Simulation summary

DD-PBE0 on HSE06 geometries predicts that the complex formed by a Ga atom occupying an Al lattice site and a Li atom occupying an Al lattice site (Ga_{Al}–Li_{Al}) in AlN (charge -1, spin 1/2, about Cs symmetry, nucleus: N with 4 Al at 1.89 to 1.91 Å, 2.88 Å from the atom with the most spin, mean of 2 alike) has a ¹⁴N isotropic hyperfine coupling constant of 3.80 MHz, an axial part b of the ¹⁴N hyperfine interaction (A∥ = a_iso + 2b) of 2.45 MHz, a ¹⁴N NQCC of 0.18 MHz and an atomic spin population (Voronoi partitioning) of 0.042 electrons.

DD-PBE0 on HSE06 geometries predicts that O on N's site next to O on N's site in h-BN [P63/mmc] (at the measured lattice, charge +1, spin 1/2, about Cs symmetry, nucleus: N with 3 B at 1.42 to 1.46 Å, 2.89 Å from the atom with the most spin, mean of 2 alike) has a ¹⁴N isotropic hyperfine coupling constant of 0.29 MHz, an axial part b of the ¹⁴N hyperfine interaction (A∥ = a_iso + 2b) of -0.13 MHz, a ¹⁴N NQCC of 0.33 MHz and an atomic spin population (Voronoi partitioning) of 0.003 electrons.